Calculated properties

r2SCAN+SOC predicts that hexagonal Sc₆RuBi₂ (P6̄2m) has a density of states within about 0.4 eV of the Fermi level of 0.930 states/eV per atom.
r²SCAN predicts that orthorhombic TiCu₆Al (Pmm2) has a density of states within about 0.4 eV of the Fermi level of 0.430 states/eV per atom.
GGA-PBEsol gives the Y_Sc defect (next to 2 Hf and 10 Sc) in trigonal Sc₇Hf₂ (P3̄1m) (Y doping level: 4.76%) a density of states within about 0.4 eV of the Fermi level of 1.528 states/eV per atom.
HSE gives the Sb_Si defect (site 5 of 5) in triclinic Sn₃Si₅C₆Ge₂ (P1) (sublattice concentration 1/10) (remark: doubtful: the cells may differ in a second way, such as a distortion that only some of them made, so their differences needn't come from the stated change) a density of states within about 0.4 eV of the Fermi level of 0.105 states/eV per atom.